Computed values

Calculations on Ga$_2$GeO$_4$F$_2$ (space group Pnma) with r2SCAN meta-GGA yield a root-mean-square displacement of gallium atoms along a at 298 K of 0.063 Å, a root-mean-square displacement of gallium atoms along b at 298 K of 0.060 Å, a root-mean-square displacement of gallium along the c axis at 298 K of 0.066 Å, a root-mean-square displacement of germanium atoms along a at 298 K of 0.056 Å, a root-mean-square displacement of germanium atoms along b at 298 K of 0.057 Å and a root-mean-square displacement of germanium along the c axis at 298 K of 0.056 Å.

With r2SCAN meta-GGA, we obtain for Sr2CeIrO6 (space group P21/c) a root-mean-square displacement of strontium atoms along a at 298 K of 0.091 Å, a root-mean-square displacement of strontium atoms along b at 298 K of 0.093 Å, a root-mean-square displacement of strontium along the c axis at 298 K of 0.092 Å, a root-mean-square displacement of cerium atoms along a at 298 K of 0.063 Å, a root-mean-square displacement of cerium atoms along b at 298 K of 0.063 Å and a root-mean-square displacement of cerium along the c axis at 298 K of 0.064 Å.